DFT results

1. wurtzite GaN [P63mc], Ru on Ga's site, charge +2, spin 1/2, about Cs symmetry, nucleus: Ga with 4 N at 1.93 to 2.03 Å, 3.26 Å from the atom with the most spin: HSE06 hybrid DFT (remark: the isotropic part lacks core polarization) principal ⁶⁹Ga hyperfine value (smallest in size) 2.96 MHz, principal ⁶⁹Ga hyperfine value (middle in size) 3.64 MHz, principal ⁶⁹Ga hyperfine value (largest in size) 22.2 MHz
2. monoclinic Ga₂O₃, Se(O), charge +3, spin 1/2, on the O site with 3 Ga at a mean 1.91 Å, about C1 symmetry, nucleus: Ga with 5 O at 1.88 to 2.02 Å and 1 Se at 2.89 Å, 2.89 Å from the atom with the most spin: HSE06 hybrid DFT (remark: this charge is never the stable one; the isotropic part lacks core polarization) principal ⁶⁹Ga hyperfine value (smallest in size) -15.1 MHz, principal ⁶⁹Ga hyperfine value (middle in size) -18.4 MHz, principal ⁶⁹Ga hyperfine value (largest in size) -18.6 MHz
3. GaP, Cr(Ga), charge 0, spin 3/2, about C3v symmetry, nucleus: Ga with 4 P at 2.36 to 2.38 Å, 3.83 Å from the atom with the most spin, mean of 6 alike: HSE06 hybrid DFT (remark: the isotropic part lacks core polarization) principal ⁶⁹Ga hyperfine value (smallest in size) 20.0 MHz, principal ⁶⁹Ga hyperfine value (middle in size) 20.3 MHz, principal ⁶⁹Ga hyperfine value (largest in size) 21.9 MHz